Calculated properties

Within r2SCAN+rVV10 on rescaled rev-vdW-DF2 geometries, Sc in place of one Rh atom 4.3 Å below the Al/Rh-terminated RhAl(110) surface (remark: the same calculation in rev-vdW-DF2 missed its lab check on pure metals) is found to have a substitution energy of Sc for Rh relative to bulk Sc and bulk Rh of 2.53 eV.